Computed values

ordered In0.5Ga0.5Sb (P3m1), (11-20) slab, 9.1 Å thick film / PBEsol / VBM depth below vacuum 4.8 eV
SnGeSi4 (Imm2), (010) slab, d_slab = 6.1 Å, hydrogen termination / PBE / VBM depth below vacuum 4.6 eV
ordered InSe0.5S0.5 (Cm), 2D sheet, 1 monolayer / vdW-DF-cx / VBM depth below vacuum 6.1 eV
CaAsTe3 (R-3), 2D sheet, 3 layers thick / LDA / VBM depth below vacuum 5.7 eV